DFT results

crystal, symmetry, case, functional, remark, EA [eV]
ordered InSe0.75S0.25, -, nanosheet, DFT (LDA), doubtful, 4.79
CsScS2(11-20), "P6_3/mmc, hexagonal", 9.6-Å-thick slab, hybrid DFT (HSE06), -, 1.58
KClF6, R-3, "(11-20) surface, 3.7 Å film", hybrid DFT (HSE06), doubtful, 4.36
ordered In0.25Ga0.75Te0.25Se0.75, "Cm, monoclinic", "nanosheet, layer count 2", SCAN+rVV10, doubtful, 4.36
ordered Sc0.25In0.5Al0.25N(100), "I-4, tetragonal", 4.8-Å-thick slab, MS0, -, 3.60
Si2Se, -, nanosheet, BLYP, -, 4.28
ordered Mg0.4Zn0.6S0.6Te0.4(11-20), "R3m, rhombohedral", 6.1-Å-thick slab, WC, -, 3.01
TaOI2, C2/m, "sheet, 2 layers", HSE06+D3, -, 3.82
ordered Hg0.5Zn0.5S0.5Se0.5(110), "P222_1, orthorhombic", 16.3-Å-thick slab, HLE17, -, 5.53
caesium tribromide(010), "Pnma, orthorhombic", 6.5-Å-thick slab, HISS+SOC, -, 3.45
Mg2BN2Br, -, "(010) thin film, about 10 Å thick, with aluminum in place of the outermost boron", hybrid DFT (HSE06), -, 2.81
ordered Mg0.4Cd0.2Zn0.4Se(100), "Imm2, orthorhombic", 6.2-Å-thick slab, r2SCAN+D3(BJ), -, 3.47